First-principles data

HSE06 gives ruthenium at a substitutional site in cubic diamond (carbon) (charge +1, spin 1/2, about D2d symmetry, nucleus: C with 4 C at 1.51 to 1.56 Å, 2.58 Å from the atom with the most spin, mean of 8 alike) a smallest-magnitude principal component of the carbon-13 HFC tensor of 5.44 MHz, a middle principal component of the carbon-13 HFC tensor (ordered by magnitude) of 5.64 MHz, a principal ¹³C hyperfine coupling constant of largest magnitude of 9.96 MHz and a core polarisation term of the ¹³C isotropic HFCC of -0.61 MHz.